{"formula": "Pt3Cd", "sg": "Pm-3m", "case": "on the lattice of Pt3Ag", "xc": "r2SCAN", "remark": "doubtful: differences from other cells or methods may come from unequal k-meshes, smearings or other settings; without LO-TO splitting", "maximum zone-center phonon frequency (no LO-TO splitting) [cm-1]": 201}
{"formula": "quaternary Heusler MnCoNiSn", "case": "+0.5% biaxial strain in the (001) plane", "xc": "r2SCAN", "remark": "without LO-TO splitting", "maximum zone-center phonon frequency (no LO-TO splitting) [cm-1]": 234}
{"formula": "MnSiO3", "sg": "R-3", "case": "+1.6% biaxial strain in the (0001) plane", "xc": "HSE06", "remark": "without LO-TO splitting", "maximum zone-center phonon frequency (no LO-TO splitting) [cm-1]": 786}
{"formula": "Ag5Ge", "sg": "C2/m", "xc": "PET-OMat-S (machine-learned potential)", "remark": "without LO-TO splitting", "maximum zone-center phonon frequency (no LO-TO splitting) [cm-1]": 155}